Calculated properties

crystal & space group & case & method & surface energy [J m-2] \\
\hline
ordered Hf$_{0.2}$Zr$_{0.8}$N & #71 & (010) surface plane, 6.8 Å thick film & DFT (PBEsol) & 1.63 \\
W$_2$MoSi$_6$ & #12 & (100) surface plane, 15.6 Å thick film & DFT (PBEsol) & 2.76 \\